Calculated properties

Q: What does HSE give for the zinc-fluorine pair (Zn_Ga–F_N) in gallium nitride GaN (charge 0, spin 1/2, about C1 symmetry, nucleus: N with 4 Ga at 1.93 to 1.95 Å, 1.95 Å from the atom with the most spin) (remark: this charge is never the stable one)?
A: The nitrogen-14 hyperfine interaction tensor eigenvalue closest to zero is 32.0 MHz, the ¹⁴N A-tensor eigenvalue of intermediate magnitude is 32.3 MHz, the largest-magnitude principal component of the nitrogen-14 hyperfine interaction is 42.2 MHz and the core contribution to A_iso(¹⁴N) is -2.73 MHz.